First-principles data

bare La2O3(0001) in its hexagonal polymorph, ordered monolayer of the alcohol C10H5F17O (R-OH → RO* + H*, R = 1H,1H,2H,2H-perfluorodecyl, H* on a surface anion), areal density 2.99 nm⁻², 2-molecule supercell / BEEF-vdW on rev-vdW-DF2 geometries (remark: not checked against measurements; includes a rearrangement of the surface) / SAM formation energy per molecule vs the unfunctionalized surface and gas-phase precursor (negative if exothermic) -1.69 eV
clean rutile TiO2 (110) surface, ordered monolayer of the sulfonic acid C18H38O3S (R-SO3H → RSO3* + H*, R = octadecyl, H* on a surface anion), areal density 5.23 nm⁻², 2-molecule supercell / rev-vdW-DF2 (remark: not checked against measurements; sensitive to the slab's thickness; not every molecule is bonded to the surface; protons moved, so the layer isn't quite the equation's product) / SAM formation energy per molecule vs the unfunctionalized surface and gas-phase precursor (negative if exothermic) -2.93 eV / ΔE_rxn per unit area (vs uncoated surface + gas, negative if exothermic) -15.3 eV/nm²
bare wurtzite ZnO(10-10), ordered monolayer of the phosphonic acid C6H7O3P (R-PO(OH)2 → RPO3H* + H*, R = phenyl, H* on a surface anion), areal density 2.39 nm⁻², 2-molecule supercell / optB88-vdW on rev-vdW-DF2 geometries (remark: not checked against measurements; protons moved, so the layer isn't quite the equation's product) / SAM formation energy per molecule vs the unfunctionalized surface and gas-phase precursor (negative if exothermic) -3.80 eV
hydrogen-terminated silicon (111) surface with a single hydrogen atom on every outermost silicon atom, ordered monolayer of the alkene C8H7F9 (Si-H* + R-CH=CH2 → Si-CH2CH2R*, R = 1H,1H,2H,2H-perfluorohexyl), areal density 3.13 nm⁻², 2-molecule supercell / rev-vdW-DF2 (remark: not checked against measurements) / SAM formation energy per molecule vs the unfunctionalized surface and gas-phase precursor (negative if exothermic) -1.82 eV / ΔE_rxn per unit area (vs uncoated surface + gas, negative if exothermic) -5.7 eV/nm²
bare Mo(110) surface, ordered monolayer of the thiol C6HF5S (R-SH → RS* + ½ H2, R = pentafluorophenyl), areal density 3.58 nm⁻², 2-molecule supercell / r2SCAN+rVV10 on rev-vdW-DF2 geometries (remark: not checked against measurements) / SAM formation energy per molecule vs the unfunctionalized surface and gas-phase precursor (negative if exothermic) -2.97 eV / bare-substrate work function 4.77 eV
4H-SiC(0001) surface with 1 ML OH (one per outermost Si atom), ordered monolayer of the silanetriol C10H7F17O3Si (O-H* + R-Si(OH)3 → O-Si(OH)2R* + H2O, R = 1H,1H,2H,2H-perfluorodecyl), areal density 2.44 nm⁻², 1-molecule supercell / BEEF-vdW on rev-vdW-DF2 geometries (remark: not checked against measurements; on the hexagonally stacked one of this polytype's two terraces; the silanes aren't cross-linked) / SAM formation energy per molecule vs the unfunctionalized surface and gas-phase precursor (negative if exothermic) -1.13 eV
adsorbate-free θ-phase TaN(0001) with Ta as the top layer, ordered monolayer of the carboxylic acid C5H10O2 (R-COOH → RCOO* + ½ H2, R = butyl), areal density 5.38 nm⁻², 2-molecule supercell / rev-vdW-DF2 (remark: not checked against measurements; the uncoated surface has a lower, rebuilt form; a carboxylate has bent over, and binds through its carbon too) / SAM formation energy per molecule vs the unfunctionalized surface and gas-phase precursor (negative if exothermic) -3.03 eV / ΔE_rxn per unit area (vs uncoated surface + gas, negative if exothermic) -16.3 eV/nm²
clean MgO(100), ordered monolayer of the thiol C6H6S (R-SH → RS* + H*, R = phenyl, H* on a surface anion), areal density 3.25 nm⁻², 2-molecule supercell / optB88-vdW on rev-vdW-DF2 geometries (remark: not checked against measurements; protons moved, so the layer isn't quite the equation's product) / SAM formation energy per molecule vs the unfunctionalized surface and gas-phase precursor (negative if exothermic) -1.04 eV
bare Ag(111), ordered monolayer of the carboxylic acid C7HF5O2 (R-COOH → RCOO* + ½ H2, R = pentafluorophenyl), 3.97 molecules per nm², 2 per cell / BEEF-vdW on rev-vdW-DF2 geometries (remark: not checked against measurements) / SAM formation energy per molecule vs the unfunctionalized surface and gas-phase precursor (negative if exothermic) -0.52 eV / bare-substrate work function 4.64 eV
clean AlN(10-10), ordered monolayer of the sulfonic acid C6H6O3S (R-SO3H → RSO3* + H*, R = phenyl, H* on a surface anion), areal density 3.24 nm⁻², 1-molecule supercell / BEEF-vdW on rev-vdW-DF2 geometries (remark: not checked against measurements) / SAM formation energy per molecule vs the unfunctionalized surface and gas-phase precursor (negative if exothermic) -4.81 eV
bare Rh(111) surface, ordered monolayer of the alcohol C4H10O (R-OH → RO* + ½ H2, R = butyl), areal density 5.36 nm⁻², 1-molecule supercell / r2SCAN+rVV10 on rev-vdW-DF2 geometries (remark: not checked against measurements) / SAM formation energy per molecule vs the unfunctionalized surface and gas-phase precursor (negative if exothermic) -0.61 eV / bare-substrate work function 5.25 eV
bare Ir(111), ordered monolayer of the carboxylic acid C12H25NO2 (R-COOH → RCOO* + ½ H2, R = 11-aminoundecyl), 5.24 molecules per nm², 1 per cell / r2SCAN+rVV10 on rev-vdW-DF2 geometries (remark: not checked against measurements; a thicker slab probably binds a little more strongly) / SAM formation energy per molecule vs the unfunctionalized surface and gas-phase precursor (negative if exothermic) -1.81 eV
bare Ru(0001), ordered monolayer of the thiol C6HF5S (R-SH → RS* + ½ H2, R = pentafluorophenyl), 3.97 molecules per nm², 2 per cell / rev-vdW-DF2 (remark: not checked against measurements) / SAM formation energy per molecule vs the unfunctionalized surface and gas-phase precursor (negative if exothermic) -2.36 eV / ΔE_rxn per unit area (vs uncoated surface + gas, negative if exothermic) -9.4 eV/nm² / bare-substrate work function 5.34 eV
clean rutile SnO2 (110) surface, ordered monolayer of the alcohol C8H18O (R-OH → RO* + H*, R = octyl, H* on a surface anion), areal density 4.66 nm⁻², 2-molecule supercell / optB88-vdW on rev-vdW-DF2 geometries (remark: not checked against measurements; sensitive to the slab's thickness; protons moved, so the layer isn't quite the equation's product) / SAM formation energy per molecule vs the unfunctionalized surface and gas-phase precursor (negative if exothermic) -2.21 eV
bare Ta(110) surface, ordered monolayer of the amine C12H27N (R-NH2 → RNH2*, R = dodecyl), areal density 4.35 nm⁻², 1-molecule supercell / BEEF-vdW on rev-vdW-DF2 geometries (remark: not checked against measurements) / SAM formation energy per molecule vs the unfunctionalized surface and gas-phase precursor (negative if exothermic) -1.58 eV / bare-substrate work function 5.01 eV
clean rutile GeO2 (110) surface, ordered monolayer of the carboxylic acid C11H5F17O2 (R-COOH → RCOO* + H*, R = 1H,1H,2H,2H-perfluorodecyl, H* on a surface anion), areal density 3.74 nm⁻², 2-molecule supercell / rev-vdW-DF2 (remark: not checked against measurements; sensitive to the slab's thickness) / SAM formation energy per molecule vs the unfunctionalized surface and gas-phase precursor (negative if exothermic) -2.34 eV / ΔE_rxn per unit area (vs uncoated surface + gas, negative if exothermic) -8.8 eV/nm²
bare Ti(0001) surface, ordered monolayer of the amine C4H11N (R-NH2 → RNH2*, R = butyl), areal density 5.39 nm⁻², 2-molecule supercell / BEEF-vdW on rev-vdW-DF2 geometries (remark: not checked against measurements; r2SCAN+rVV10's magnetism here may be an artefact; without spin, though the layer may be magnetic) / SAM formation energy per molecule vs the unfunctionalized surface and gas-phase precursor (negative if exothermic) -0.97 eV
bare Ni(111), ordered monolayer of the sulfonic acid C8H18O3S (R-SO3H → RSO3* + ½ H2, R = octyl), 3.21 molecules per nm², 1 per cell / r2SCAN+rVV10 on rev-vdW-DF2 geometries (remark: not checked against measurements) / SAM formation energy per molecule vs the unfunctionalized surface and gas-phase precursor (negative if exothermic) -2.07 eV / bare-substrate work function 5.01 eV
(-111) face of bare monoclinic ZrO2, ordered monolayer of the thiol C6H5F9S (R-SH → RS* + H*, R = 1H,1H,2H,2H-perfluorohexyl, H* on a surface anion), areal density 3.38 nm⁻², 3-molecule supercell / rev-vdW-DF2 (remark: not checked against measurements; protons moved, so the layer isn't quite the equation's product) / SAM formation energy per molecule vs the unfunctionalized surface and gas-phase precursor (negative if exothermic) -1.63 eV / ΔE_rxn per unit area (vs uncoated surface + gas, negative if exothermic) -5.5 eV/nm²
bare Pt(111), ordered monolayer of the phosphonic acid C6H7O3P (R-PO(OH)2 → RPO3H* + ½ H2, R = phenyl), 3.75 molecules per nm², 1 per cell / BEEF-vdW on rev-vdW-DF2 geometries (remark: not checked against measurements) / SAM formation energy per molecule vs the unfunctionalized surface and gas-phase precursor (negative if exothermic) -0.68 eV / bare-substrate work function 5.92 eV
clean NiAl(110), ordered monolayer of the amine C12H27N (R-NH2 → RNH2*, R = dodecyl), areal density 3.46 nm⁻², 2-molecule supercell / r2SCAN+rVV10 on rev-vdW-DF2 geometries (remark: not checked against measurements) / SAM formation energy per molecule vs the unfunctionalized surface and gas-phase precursor (negative if exothermic) -1.82 eV / bare-substrate work function 4.87 eV
Al2O3(1-102) (α phase, clean surface), ordered monolayer of the carboxylic acid C5H10O2 (R-COOH → RCOO* + H*, R = butyl, H* on a surface anion), areal density 4.11 nm⁻², 1-molecule supercell / optB88-vdW on rev-vdW-DF2 geometries (remark: not checked against measurements) / SAM formation energy per molecule vs the unfunctionalized surface and gas-phase precursor (negative if exothermic) -3.50 eV
bare CoSi2(111), ending in a Si-Co-Si trilayer, ordered monolayer of the carboxylic acid C13H26O2 (R-COOH → RCOO* + ½ H2, R = dodecyl), areal density 3.28 nm⁻², 2-molecule supercell / rev-vdW-DF2 (remark: not checked against measurements) / SAM formation energy per molecule vs the unfunctionalized surface and gas-phase precursor (negative if exothermic) -1.88 eV / ΔE_rxn per unit area (vs uncoated surface + gas, negative if exothermic) -6.2 eV/nm² / bare-substrate work function 5.32 eV
uncovered β-Ga2O3 (010) surface, ordered monolayer of the thiol C4H10S (R-SH → RS* + H*, R = butyl, H* on a surface anion), areal density 4.37 nm⁻², 3-molecule supercell / rev-vdW-DF2 (remark: not checked against measurements; the uncoated surface has a lower, rebuilt form) / SAM formation energy per molecule vs the unfunctionalized surface and gas-phase precursor (negative if exothermic) -2.19 eV / ΔE_rxn per unit area (vs uncoated surface + gas, negative if exothermic) -9.6 eV/nm²